First-principles data

an O vacancy with added H near the interface of amorphous ZrO2 on amorphous Al2O3, 0.9 Å into the amorphous Al2O3 from interface 1 by HSE06 (remark: one site in one model; includes a wider rearrangement of the stack; a lower structure may be missing; the passivant doesn't stay bonded at the defect; a nearby site is lower; a lower state of another sort isn't counted; its depth differs with its charge; not checked against measurements) => binding energy (positive if bound) relative to interstitial H 4.7 Å into the amorphous Al2O3 (Fermi level at the VBM of amorphous ZrO2) -0.30 eV, binding energy (positive if bound) relative to interstitial H 4.7 Å into the amorphous Al2O3 (Fermi level at mid-gap of amorphous ZrO2) -0.30 eV